{"formula": "Ga4Al3As7", "sg": "C2", "case": "neutral Ga vacancy defect (Vac(Ga)) (site 1 of 2), 56 atoms per supercell", "xc": "HSE06", "theoretical largest energy gap near the Fermi level [eV]": 1.712, "theoretical HOMO-LUMO energy gap ΔE_HL [eV]": 0.000}
{"formula": "Pb2Sn4S3Se3(110) slab", "sg": "P2/m", "case": "film thickness 7.2 Å", "xc": "r2SCAN+rVV10", "surface energy σ [J/m²]": 0.39}